DFT results

MnClF [Pmmn], bands: r2scan | constrained RPA (on r2SCAN's bands without spin) | partially screened Coulomb interaction U of the frontier d bands (cRPA) 6.5 eV | cRPA Hund's coupling J for the frontier d bands 0.55 eV | U_cRPA/W for the frontier d states 2.46 | interionic electron-transfer cost normalised to the hopping-induced spread of the orbitals 9.43